Relaxed structures from a DFT study of interstitial Cr in BiSbTe3 (P2/m)

They can include metastable forms and reference structures, such as a clean host or a free molecule. Learned potentials proposed many of the starting structures, and made any amorphous part.

A periodic cell (10 Bi, 1 Cr, 10 Sb and 30 Te atoms, charge -1, net moment 3 μB), relaxed in HSE06:
51
Lattice="-7.5259 8.6777 0.0044 5.0161 4.3389 10.3884 2.5098 8.6777 -10.3928" pbc="T T T"
Sb 1.3 10.931 -8.46
Bi -2.46 13.074 -8.376
Te 0.071 8.729 -6.819
Te 0.145 12.988 -6.792
Te -3.253 15.257 -6.472
Cr 1.699 5.821 -6.135
Te -1.169 6.487 -3.796
Te -1.259 10.834 -3.825
Te -5.087 13.177 -3.795
Te 2.458 8.706 -3.714
Te -1.029 15.217 -3.717
Te 2.446 13.038 -3.644
Sb 1.288 6.492 -2.064
Bi -2.465 8.683 -2.105
Bi -2.43 12.99 -2.136
Sb -6.301 10.667 -2.023
Sb 1.334 10.846 -1.989
Bi 5.015 12.973 -2.023
Bi -2.464 17.319 -2.044
Sb 1.268 15.217 -1.914
Te 0.043 4.353 -0.065
Te -3.76 6.496 -0.051
Te -0.017 8.653 -0.064
Te -7.421 8.751 -0.107
Te -3.745 10.868 -0.105
Te -0.007 13.007 -0.102
Te -3.767 15.172 -0.051
Te 3.652 10.801 -0.032
Te 3.855 15.202 0.008
Te 0.003 17.353 0
Sb 6.19 11.099 1.821
Sb -1.201 6.519 1.864
Sb -1.237 10.831 1.901
Bi 2.505 4.348 1.976
Bi 2.47 8.648 1.967
Bi -4.953 8.738 1.975
Bi 2.427 13.067 1.988
Sb -1.265 15.171 1.956
Te -2.333 8.697 3.575
Te -2.4 12.934 3.586
Te 1.246 2.167 3.7
Te 1.16 6.467 3.675
Te 1.207 10.853 3.666
Te 1.165 15.217 3.702
Te 4.868 8.23 3.796
Te -3.713 10.837 6.641
Te 3.737 6.396 6.666
Te -0.072 8.67 6.702
Te -0.121 12.95 6.677
Bi 2.538 8.643 8.339
Sb -1.256 10.78 8.358

A periodic cell (10 Bi, 1 Cr, 10 Sb and 30 Te atoms, charge +4, net moment 2 μB), relaxed in HSE06:
51
Lattice="-7.5259 8.6777 0.0044 5.0161 4.3389 10.3884 2.5098 8.6777 -10.3928" pbc="T T T"
Te 2.508 8.705 -10.342
Sb 1.228 10.849 -8.357
Bi -2.483 13.113 -8.292
Te 0.065 8.672 -6.703
Te 0.136 13.037 -6.704
Te 3.689 10.845 -6.628
Te -3.808 15.209 -6.631
Te -1.143 6.508 -3.784
Te -1.171 10.821 -3.779
Te -1.225 15.143 -3.783
Te 2.479 8.676 -3.717
Te -5.111 12.989 -3.72
Te 2.439 13.035 -3.698
Sb 1.319 6.493 -2.076
Bi -2.494 12.922 -2.112
Bi -2.368 8.632 -2.033
Sb 1.314 10.809 -2.042
Sb -6.386 10.873 -2.049
Bi 4.985 13.116 -1.994
Sb 1.137 15.055 -2.037
Bi -2.49 17.243 -2.002
Te 0.044 8.653 -0.076
Te 0.043 13.07 -0.094
Te 0.018 4.337 -0.004
Te -3.728 6.529 0.027
Te -3.76 10.822 -0.047
Te 3.781 10.846 -0.013
Te -3.743 15.206 -0.013
Te 3.779 15.164 -0.006
Te -0.004 17.302 0.068
Sb -1.229 10.831 1.728
Bi 2.501 4.231 2.043
Sb -1.092 6.438 1.99
Bi 2.578 8.578 1.976
Bi -5.111 8.73 2.033
Sb 6.248 10.887 2.009
Bi 2.524 13.125 1.985
Sb -1.1 15.318 2.003
Te -2.325 8.78 3.581
Te -2.351 12.884 3.607
Te 1.278 6.444 3.722
Te 5.127 8.662 3.667
Te 1.11 10.835 3.659
Te 1.259 15.229 3.755
Cr -1.25 10.842 5.177
Te 3.773 6.563 6.634
Te -3.59 10.855 6.707
Te -0.123 8.811 6.758
Te -0.139 12.915 6.777
Bi 2.566 8.781 8.344
Sb -1.242 10.854 8.629

A periodic cell (10 Bi, 1 Cr, 10 Sb and 30 Te atoms, charge +2, net moment 4 μB), relaxed in DD-RSH-CAM:
51
Lattice="-7.5259 8.6777 0.0044 5.0161 4.3389 10.3884 2.5098 8.6777 -10.3928" pbc="T T T"
Sb 1.23 10.794 -8.446
Bi -2.436 13.027 -8.343
Te 0.091 8.683 -6.707
Te 3.704 10.849 -6.739
Te 0.145 12.941 -6.723
Te -3.766 15.223 -6.666
Cr -2.505 17.353 -5.201
Te -1.178 6.502 -3.776
Te -1.189 10.865 -3.752
Te 2.538 8.681 -3.673
Te -5.123 12.988 -3.705
Te 2.368 13.093 -3.681
Te -1.192 15.18 -3.666
Bi -2.442 8.664 -2.053
Sb -6.29 10.771 -2.073
Bi 4.951 13.007 -2.057
Sb 1.26 6.432 -1.988
Sb 1.217 10.928 -1.974
Bi -2.552 12.983 -2.047
Sb 1.286 15.241 -1.961
Bi -2.499 17.346 -1.807
Te -3.758 6.47 -0.066
Te 7.477 12.995 -0.063
Te 0.001 4.391 -0.005
Te 0.003 8.677 -0.007
Te -3.751 10.874 -0.03
Te 0.001 12.96 -0.01
Te -3.768 15.158 0.02
Te 3.766 15.189 -0.008
Te 0.058 17.375 0.047
Te 3.764 10.878 0.052
Bi -5.02 8.686 1.799
Bi 2.556 4.373 2.035
Sb -1.212 6.423 1.96
Bi 2.449 8.687 2.042
Sb -1.253 10.922 1.975
Sb 6.225 10.906 1.951
Bi 2.455 13.046 2.092
Sb -1.231 15.263 2.061
Te 1.194 6.491 3.739
Te -2.533 8.67 3.659
Te 5.098 8.692 3.682
Te -2.393 13.042 3.695
Te 1.185 10.848 3.765
Te 1.219 15.233 3.784
Te 3.799 6.467 6.596
Te -0.079 8.668 6.69
Te -3.75 10.806 6.658
Te -0.076 13.002 6.696
Bi 2.567 8.648 8.285
Sb -1.202 10.784 8.418

A periodic cell (10 Bi, 1 Cr, 10 Sb and 30 Te atoms, charge +1, net moment 5 μB), relaxed in DD-RSH-CAM:
51
Lattice="-7.5259 8.6777 0.0044 5.0161 4.3389 10.3884 2.5098 8.6777 -10.3928" pbc="T T T"
Sb 1.233 10.821 -8.443
Bi -2.468 13.029 -8.346
Te 0.089 8.668 -6.712
Te 3.711 10.832 -6.698
Te 0.13 12.98 -6.722
Te -3.829 15.193 -6.68
Cr -2.506 17.352 -5.201
Te -1.184 6.5 -3.773
Te -1.198 10.854 -3.762
Te -5.125 13.013 -3.697
Te 2.386 13.052 -3.683
Te -1.196 15.199 -3.706
Te 2.432 8.69 -3.648
Bi -2.467 8.662 -2.059
Bi 4.984 13.002 -2.061
Sb 1.244 6.462 -1.98
Sb -6.287 10.801 -2.041
Sb 1.216 10.886 -1.968
Bi -2.532 12.992 -2.044
Sb 1.284 15.211 -1.962
Bi -2.5 17.357 -1.879
Te 0.011 4.334 -0.001
Te -3.738 6.481 -0.03
Te 0.003 8.677 -0.006
Te -3.757 10.856 -0.022
Te 3.744 10.873 0.016
Te -0.005 13.019 -0.011
Te 7.496 13.004 -0.035
Te -3.763 15.175 0.014
Te 3.766 15.184 -0.009
Te 0.035 17.366 0.017
Bi -5.02 8.675 1.87
Bi 2.538 4.362 2.032
Sb -1.211 6.468 1.955
Bi 2.473 8.692 2.046
Sb -1.237 10.892 1.967
Sb 6.232 10.881 1.954
Sb -1.233 15.231 2.032
Bi 2.469 13.048 2.067
Te -2.426 8.663 3.635
Te 1.202 6.499 3.749
Te 5.105 8.681 3.682
Te -2.395 13.017 3.688
Te 1.19 10.855 3.761
Te 1.212 15.216 3.778
Te 3.811 6.477 6.597
Te -0.081 8.684 6.698
Te -3.69 10.837 6.671
Te -0.083 13.013 6.694
Bi 2.555 8.644 8.309
Sb -1.21 10.812 8.42

A periodic cell (10 Bi, 1 Cr, 10 Sb and 30 Te atoms, net moment 6 μB), relaxed in DD-RSH-CAM:
51
Lattice="-7.5259 8.6777 0.0044 5.0161 4.3389 10.3884 2.5098 8.6777 -10.3928" pbc="T T T"
Sb 1.234 10.819 -8.466
Bi -2.469 13.028 -8.344
Te 0.093 8.665 -6.729
Te 3.709 10.827 -6.707
Te 0.135 12.978 -6.739
Te -3.838 15.196 -6.684
Cr -2.506 17.352 -5.202
Te -1.183 6.5 -3.764
Te -1.193 10.857 -3.75
Te -5.127 13.016 -3.681
Te 2.382 13.053 -3.667
Te -1.193 15.204 -3.698
Te 2.428 8.689 -3.638
Bi -2.467 8.665 -2.055
Bi 4.986 13.002 -2.063
Sb 1.251 6.467 -1.972
Sb -6.28 10.8 -2.024
Sb 1.223 10.886 -1.952
Bi -2.531 12.995 -2.042
Sb 1.284 15.212 -1.94
Bi -2.499 17.359 -1.878
Te 0.014 4.332 -0.002
Te -3.736 6.484 -0.033
Te 0.003 8.677 -0.007
Te -3.757 10.855 -0.023
Te 3.742 10.871 0.019
Te -0.007 13.021 -0.01
Te 7.494 13.001 -0.034
Te -3.762 15.176 0.016
Te 3.766 15.184 -0.009
Te 0.038 17.369 0.016
Sb -1.218 6.468 1.939
Bi -5.021 8.673 1.869
Sb 6.23 10.877 1.942
Bi 2.537 4.359 2.031
Bi 2.473 8.689 2.043
Sb -1.245 10.889 1.96
Sb -1.239 15.232 2.015
Bi 2.472 13.043 2.065
Te -2.422 8.664 3.625
Te 1.198 6.496 3.738
Te 5.106 8.675 3.668
Te -2.393 13.016 3.673
Te 1.189 10.855 3.752
Te 1.211 15.214 3.766
Te 3.812 6.477 6.608
Te -0.088 8.689 6.717
Te -3.683 10.835 6.674
Te -0.083 13.019 6.707
Bi 2.552 8.649 8.311
Sb -1.209 10.817 8.431

A periodic cell (10 Bi, 1 Cr, 10 Sb and 30 Te atoms, charge +4), relaxed in DD-RSH-CAM:
51
Lattice="-7.5259 8.6777 0.0044 5.0161 4.3389 10.3884 2.5098 8.6777 -10.3928" pbc="T T T"
Te 2.491 8.693 -10.381
Sb 1.233 10.866 -8.336
Bi -2.521 13.088 -8.273
Te 0.053 8.668 -6.674
Te 0.122 13.033 -6.665
Te 3.684 10.831 -6.586
Te -3.834 15.211 -6.593
Te -1.172 6.525 -3.805
Te -1.185 10.832 -3.807
Te -1.229 15.167 -3.808
Te 2.456 8.676 -3.722
Te -5.121 12.999 -3.744
Te 2.411 13.038 -3.719
Sb 1.293 6.479 -2.068
Bi -2.446 8.642 -2.056
Bi -2.497 12.953 -2.12
Sb -6.345 10.831 -2.048
Sb 1.276 10.808 -2.034
Bi 4.996 13.095 -2.022
Sb 1.167 15.094 -2.03
Bi -2.479 17.286 -2.02
Te -0.006 4.341 0.01
Te -3.75 6.521 0.011
Te 3.761 6.522 0.01
Te 0.013 8.677 -0.038
Te -3.789 10.847 -0.034
Te 3.762 10.845 -0.004
Te 0.004 13.031 -0.046
Te 3.753 15.158 -0.007
Te 0.009 17.338 0.046
Sb -1.28 10.84 1.804
Sb -1.157 6.47 2.007
Bi 2.531 8.61 2.016
Bi -5.094 8.721 2.046
Sb 6.238 10.881 2.01
Bi 2.488 13.1 2.023
Sb -1.174 15.253 2.008
Bi 2.49 4.285 2.073
Te -2.423 8.716 3.642
Te 5.114 8.66 3.694
Te 1.105 10.832 3.738
Te -2.409 12.955 3.663
Te 1.229 6.465 3.782
Te 1.231 15.216 3.797
Cr -1.274 10.785 5.205
Te 3.792 6.548 6.596
Te -3.663 10.855 6.636
Te -0.104 12.997 6.705
Te -0.095 8.722 6.757
Bi 2.571 8.742 8.339
Sb -1.241 10.841 8.565

A periodic cell (10 Bi, 1 Cr, 10 Sb and 30 Te atoms), relaxed in DD-RSH-CAM:
51
Lattice="-7.5259 8.6777 0.0044 5.0161 4.3389 10.3884 2.5098 8.6777 -10.3928" pbc="T T T"
Sb 1.233 10.796 -8.472
Bi -2.522 13.06 -8.361
Te 0.088 8.651 -6.736
Te 3.648 10.907 -6.57
Te 0.063 12.891 -6.646
Te -3.959 15.059 -6.551
Te -1.15 6.513 -3.838
Te -1.185 10.926 -3.824
Te 2.421 8.685 -3.685
Te -5.118 12.972 -3.681
Te 2.415 13.037 -3.71
Te -1.266 15.123 -3.728
Bi -2.471 8.663 -2.237
Sb 1.198 15.092 -2.07
Sb 1.225 6.458 -2.017
Sb -6.311 10.797 -2.02
Sb 1.227 10.83 -2.028
Bi -2.531 12.966 -1.992
Bi 5.036 12.999 -2.033
Bi -2.502 17.325 -2.025
Te 0.058 8.66 -0.106
Te 0.094 13.144 -0.131
Te 0.014 4.35 0.035
Te 3.758 6.499 0.008
Te -3.701 6.64 0.008
Te -3.822 10.806 0.016
Te 3.736 10.834 -0.018
Te 7.485 13.005 0.039
Te 3.77 15.254 -0.036
Te 0.026 17.378 -0.014
Cr -2.321 8.806 1.224
Sb 6.255 10.81 1.922
Sb -1.074 11.137 1.939
Bi 2.5 4.296 2.017
Bi 2.483 8.679 2.007
Bi 2.549 13.064 1.992
Sb -1.225 15.246 1.966
Sb -1.183 6.317 2.202
Bi -5.219 8.627 2.306
Te 5.077 8.634 3.661
Te 1.228 10.892 3.718
Te -2.401 12.987 3.682
Te 1.232 15.2 3.715
Te 1.256 6.501 3.813
Te -2.569 8.382 3.863
Te 3.78 6.514 6.615
Te 0.001 8.902 6.636
Te -3.697 10.838 6.639
Te -0.106 13.1 6.645
Bi 2.495 8.701 8.332
Sb -1.233 10.826 8.333

A periodic cell (10 Bi, 1 Cr, 10 Sb and 30 Te atoms, net moment 4 μB), relaxed in DD-RSH-CAM:
51
Lattice="-7.5259 8.6777 0.0044 5.0161 4.3389 10.3884 2.5098 8.6777 -10.3928" pbc="T T T"
Te 2.492 8.654 -10.355
Sb 1.247 10.79 -8.48
Bi -2.523 13.05 -8.354
Te 0.094 8.652 -6.745
Te 3.655 10.896 -6.579
Te 0.056 12.851 -6.638
Te -3.959 15.066 -6.557
Te -1.161 6.508 -3.832
Te -1.194 10.889 -3.815
Te 2.427 8.678 -3.694
Te -5.117 12.954 -3.695
Te 2.431 13.046 -3.722
Te -1.257 15.13 -3.744
Bi -2.482 8.656 -2.206
Sb 1.209 15.106 -2.076
Sb 1.232 6.451 -2.027
Sb -6.323 10.82 -1.998
Sb 1.241 10.827 -2.042
Bi -2.528 12.966 -2.01
Bi 5.039 13.004 -2.029
Bi -2.502 17.324 -2.026
Te 0.112 8.66 -0.137
Te 0.095 13.152 -0.141
Te 0.004 4.347 0.009
Te 3.755 6.497 0.006
Te -3.735 6.587 -0.003
Te 3.735 10.833 -0.019
Te -3.853 10.866 -0.022
Te 3.774 15.248 -0.037
Te 0.02 17.374 -0.017
Cr -2.317 8.839 1.196
Sb 6.257 10.813 1.916
Bi 2.486 4.307 2.025
Bi 2.474 8.668 2.02
Sb -1.059 11.18 1.993
Bi 2.551 13.063 1.996
Sb -1.234 15.256 1.976
Sb -1.218 6.316 2.247
Bi -5.191 8.613 2.301
Te 5.079 8.649 3.66
Te 1.265 10.902 3.746
Te -2.418 13.033 3.702
Te 1.228 15.197 3.72
Te 1.26 6.492 3.837
Te -2.571 8.387 3.907
Te 3.779 6.517 6.613
Te -0.016 8.881 6.608
Te -3.714 10.838 6.635
Te -0.107 13.085 6.658
Bi 2.486 8.702 8.325
Sb -1.236 10.82 8.321

A periodic cell (10 Bi, 1 Cr, 10 Sb and 30 Te atoms, charge -1, net moment 3 μB), relaxed in DD-RSH-CAM:
51
Lattice="-7.5259 8.6777 0.0044 5.0161 4.3389 10.3884 2.5098 8.6777 -10.3928" pbc="T T T"
Sb 1.314 10.93 -8.459
Bi -2.46 13.067 -8.37
Te 0.083 8.715 -6.82
Te 0.14 12.981 -6.778
Te 3.769 10.848 -6.664
Te -3.245 15.271 -6.464
Cr 1.685 5.821 -6.111
Te -1.185 6.485 -3.819
Te -1.26 10.832 -3.848
Te -5.074 13.156 -3.766
Te 2.463 8.713 -3.721
Te 2.449 13.049 -3.654
Te -1.033 15.217 -3.737
Sb 1.28 6.493 -2.06
Bi -2.475 8.683 -2.118
Bi -2.414 12.998 -2.139
Bi -2.462 17.319 -2.053
Sb -6.308 10.676 -2.022
Sb 1.318 10.847 -2.001
Bi 5.018 12.967 -2.03
Sb 1.271 15.22 -1.917
Te 0.043 4.354 -0.066
Te -3.762 6.498 -0.053
Te -7.429 8.747 -0.103
Te -0.016 8.654 -0.067
Te -3.741 10.873 -0.108
Te 0.001 13.005 -0.094
Te -3.765 15.169 -0.051
Te 3.652 10.796 -0.028
Te 3.86 15.203 0.011
Te 0.006 17.356 -0.005
Sb 6.192 11.09 1.791
Sb -1.201 6.516 1.871
Sb -1.236 10.831 1.905
Bi 2.501 4.351 1.991
Bi 2.455 8.649 1.972
Bi -4.954 8.753 1.97
Bi 2.433 13.065 1.999
Sb -1.259 15.165 1.951
Te -2.341 8.69 3.588
Te -2.402 12.933 3.6
Te 1.17 6.471 3.701
Te 1.221 10.851 3.692
Te 1.177 15.215 3.73
Te 4.841 8.213 3.8
Te 3.73 6.397 6.644
Te -3.726 10.839 6.612
Te -0.069 8.674 6.689
Te -0.12 12.963 6.659
Bi 2.541 8.643 8.327
Sb -1.262 10.789 8.354

A periodic cell (10 Bi, 1 Cr, 10 Sb and 30 Te atoms, charge +4, net moment 2 μB), relaxed in DD-RSH-CAM:
51
Lattice="-7.5259 8.6777 0.0044 5.0161 4.3389 10.3884 2.5098 8.6777 -10.3928" pbc="T T T"
Te 2.501 8.703 -10.349
Sb 1.226 10.854 -8.341
Bi -2.482 13.11 -8.279
Te 0.071 8.67 -6.673
Te 0.142 13.041 -6.671
Te 3.691 10.838 -6.596
Te -3.811 15.218 -6.596
Te -1.147 6.514 -3.812
Te -1.168 10.816 -3.81
Te -1.215 15.152 -3.807
Te 2.476 8.679 -3.744
Te -5.115 12.985 -3.75
Te 2.433 13.039 -3.724
Sb 1.321 6.49 -2.091
Sb 1.317 10.81 -2.056
Sb -6.376 10.867 -2.054
Bi -2.495 12.923 -2.13
Bi -2.386 8.635 -2.043
Bi 4.987 13.103 -2.007
Sb 1.153 15.064 -2.041
Bi -2.491 17.256 -2.015
Te 0.05 8.653 -0.071
Te -3.757 10.824 -0.053
Te 0.037 13.058 -0.089
Te 0.018 4.336 -0.007
Te -3.731 6.528 0.028
Te 3.782 10.847 -0.014
Te -3.74 15.187 -0.022
Te 3.778 15.181 0
Te 0.001 17.314 0.06
Sb -1.235 10.826 1.736
Bi 2.504 4.241 2.044
Sb -1.106 6.451 1.996
Bi 2.578 8.589 1.987
Bi -5.095 8.724 2.038
Sb 6.245 10.883 2.021
Bi 2.527 13.112 1.997
Sb -1.117 15.308 2.007
Te -2.349 8.74 3.587
Te -2.37 12.937 3.595
Te 5.134 8.656 3.697
Te 1.147 10.832 3.671
Te 1.271 6.454 3.755
Te 1.25 15.219 3.782
Cr -1.247 10.843 5.18
Te 3.777 6.555 6.606
Te -3.628 10.859 6.7
Te -0.097 8.761 6.772
Te -0.113 12.952 6.772
Bi 2.556 8.771 8.335
Sb -1.239 10.858 8.622

A periodic cell (10 Bi, 1 Cr, 10 Sb and 30 Te atoms, charge +4, net moment 4 μB), relaxed in DD-RSH-CAM:
51
Lattice="-7.5259 8.6777 0.0044 5.0161 4.3389 10.3884 2.5098 8.6777 -10.3928" pbc="T T T"
Sb 1.253 10.875 -8.309
Bi -2.522 13.058 -8.288
Te 0.086 8.665 -6.668
Te 0.119 13.011 -6.671
Te 3.721 10.849 -6.595
Te -3.813 15.195 -6.604
Te -1.175 6.504 -3.819
Te 2.462 8.685 -3.752
Te -1.164 10.835 -3.808
Te -1.184 15.169 -3.816
Te -5.094 13.016 -3.749
Te 2.441 13.027 -3.721
Sb 1.294 6.472 -2.117
Bi -2.432 8.627 -2.067
Sb 1.3 10.811 -2.059
Bi -2.453 12.972 -2.123
Sb -6.333 10.841 -2.046
Bi 5.023 13.076 -2.028
Sb 1.235 15.135 -2.037
Bi -2.467 17.279 -2.047
Te 0.017 4.34 -0.008
Te -3.738 6.515 0.005
Te -7.494 8.672 -0.007
Te 0.008 8.681 -0.014
Te -3.75 10.838 -0.027
Te 3.783 10.846 -0.014
Te 0.001 13.011 -0.019
Te -3.74 15.2 -0.009
Te 3.779 15.17 -0.014
Te 0.039 17.361 -0.012
Sb -1.235 10.861 1.74
Bi 2.476 4.313 2.012
Sb -1.153 6.494 2.001
Bi 2.542 8.614 2.005
Sb 6.264 10.88 2.025
Bi 2.505 13.087 2.024
Sb -1.199 15.227 2.014
Bi -5.054 8.727 2.054
Te -2.433 13.054 3.6
Te -2.397 8.68 3.669
Te 5.126 8.665 3.693
Te 1.198 10.839 3.733
Te 1.232 6.467 3.763
Te 1.223 15.2 3.792
Cr -1.239 10.847 5.185
Te 3.817 6.546 6.598
Te -3.672 10.853 6.638
Te -0.067 13.019 6.69
Te -0.04 8.64 6.769
Bi 2.575 8.7 8.354
Sb -1.241 10.819 8.627

A periodic cell (10 Bi, 10 Sb and 30 Te atoms), relaxed in HSE06 with forces of up to 0.12 eV/Å left:
50
Lattice="-7.5259 8.6777 0.0044 5.0161 4.3389 10.3884 2.5098 8.6777 -10.3928" pbc="T T T"
Sb 1.273 10.851 -8.409
Bi -2.519 13.038 -8.359
Te 0.095 8.683 -6.743
Te 3.714 10.849 -6.676
Te 0.094 13.009 -6.736
Te -3.816 15.192 -6.669
Te -1.197 6.492 -3.74
Te 2.425 8.691 -3.659
Te -1.211 10.829 -3.732
Te -5.108 13.018 -3.651
Te 2.419 13.03 -3.655
Te -1.208 15.174 -3.716
Sb 1.246 6.494 -2.002
Bi -2.51 8.648 -2.03
Sb 1.222 10.819 -1.989
Bi -2.499 12.993 -2.009
Bi 5.032 13.005 -2.013
Sb 1.238 15.163 -2.009
Bi -2.491 17.342 -2.007
Sb -6.308 10.872 -1.94
Te 0.027 4.307 -0.057
Te 0.003 0.003 0.005
Te -3.762 6.497 0.004
Te 0.01 8.667 -0.013
Te -3.764 10.84 -0.002
Te 3.763 10.851 -0.001
Te -0.004 13.004 0.004
Te -3.758 15.181 -0.002
Te 3.768 15.182 -0.007
Te -0.019 17.339 0.039
Bi 2.527 4.346 2.037
Sb -1.249 6.535 2.01
Bi -5.038 8.691 2.01
Bi 2.485 8.696 2.004
Sb -1.229 10.876 1.964
Sb 6.289 10.858 1.965
Bi 2.5 13.039 2.022
Sb -1.223 15.23 1.966
Te -2.419 8.646 3.644
Te 5.107 8.669 3.634
Te 1.222 6.51 3.719
Te 1.213 10.852 3.719
Te -2.423 12.994 3.673
Te 1.207 15.195 3.723
Te 3.826 6.494 6.671
Te -0.089 8.67 6.718
Te -3.72 10.84 6.66
Te -0.094 12.989 6.717
Sb -1.257 10.841 8.338
Bi 2.539 8.658 8.371

A periodic cell (10 Bi, 10 Sb and 30 Te atoms), relaxed in DD-RSH-CAM:
50
Lattice="-7.5259 8.6777 0.0044 5.0161 4.3389 10.3884 2.5098 8.6777 -10.3928" pbc="T T T"
Te 2.501 8.698 -10.357
Sb 1.263 10.849 -8.418
Bi -2.513 13.05 -8.34
Te 0.091 8.68 -6.722
Te 0.093 13.024 -6.702
Te 3.708 10.863 -6.63
Te -3.806 15.206 -6.629
Te -1.201 6.518 -3.752
Te -1.209 10.851 -3.766
Te 2.418 8.685 -3.679
Te -5.125 13.024 -3.676
Te 2.414 13.035 -3.676
Te -1.217 15.179 -3.743
Sb 1.225 6.498 -1.981
Bi -2.496 8.669 -2.013
Sb -6.295 10.833 -1.997
Sb 1.23 10.822 -2.007
Bi -2.511 12.994 -2.028
Bi 5.022 13.006 -2.016
Sb 1.208 15.134 -1.985
Bi -2.499 17.34 -2.012
Te -0.007 4.369 0.018
Te -3.767 6.515 0.005
Te 3.768 6.513 0.007
Te 0.015 8.696 -0.013
Te -3.763 10.863 0.008
Te 3.763 10.851 0.002
Te 0.021 13.047 -0.044
Te 3.766 15.206 -0.002
Te 0.002 17.369 0.008
Bi 2.487 4.356 2.044
Sb -1.239 6.517 1.972
Bi -5.039 8.707 2.042
Bi 2.497 8.698 2.035
Sb -1.248 10.86 2.031
Sb 6.292 10.855 1.968
Bi 2.502 13.043 2.027
Sb -1.234 15.208 1.99
Te -2.411 8.704 3.685
Te 5.111 8.66 3.672
Te -2.417 13.018 3.692
Te 1.21 6.524 3.759
Te 1.223 10.872 3.758
Te 1.221 15.201 3.752
Te 3.798 6.511 6.642
Te -3.723 10.85 6.646
Te -0.088 8.724 6.704
Te -0.097 13.046 6.71
Bi 2.498 8.674 8.356
Sb -1.273 10.818 8.362

A periodic cell (10 Bi, 1 Cr, 10 Sb and 30 Te atoms, charge +3, net moment 3 μB), relaxed in DD-RSH-CAM:
51
Lattice="-7.5259 8.6777 0.0044 5.0161 4.3389 10.3884 2.5098 8.6777 -10.3928" pbc="T T T"
Te 2.509 8.69 -10.375
Sb 1.232 10.866 -8.321
Bi -2.528 13.068 -8.296
Te 0.066 8.667 -6.673
Te 0.109 13.021 -6.676
Te 3.697 10.854 -6.602
Te -3.825 15.205 -6.609
Te -1.189 6.497 -3.799
Te -1.191 10.826 -3.788
Te -1.208 15.162 -3.79
Te 2.443 8.684 -3.73
Te -5.125 13.008 -3.724
Te 2.417 13.032 -3.695
Sb 1.276 6.483 -2.084
Bi -2.441 8.625 -2.056
Bi -2.49 12.961 -2.102
Sb 1.277 10.813 -2.041
Sb -6.37 10.854 -2.024
Bi 4.999 13.07 -2.015
Sb 1.19 15.126 -2.008
Bi -2.492 17.273 -2.028
Te -0.002 4.337 -0.005
Te -3.755 6.522 0.023
Te 3.762 6.513 -0.013
Te 0 8.661 -0.028
Te -3.772 10.83 -0.029
Te 3.763 10.845 -0.007
Te -0.006 13.025 -0.027
Te 3.763 15.178 -0.001
Te 0.006 17.345 0.015
Sb -1.255 10.847 1.75
Bi 2.467 4.298 2.008
Sb -1.156 6.491 2.01
Bi 2.526 8.62 2.002
Sb 6.248 10.877 2.025
Bi 2.49 13.094 2.018
Sb -1.191 15.241 1.998
Bi -5.086 8.728 2.053
Te -2.433 13.019 3.584
Te -2.399 8.699 3.654
Te 5.109 8.658 3.682
Te 1.176 10.848 3.724
Te 1.229 6.469 3.755
Te 1.206 15.207 3.781
Cr -1.257 10.846 5.192
Te 3.784 6.544 6.623
Te -3.687 10.842 6.661
Te -0.11 12.995 6.728
Te -0.077 8.674 6.8
Bi 2.546 8.714 8.37
Sb -1.258 10.84 8.633
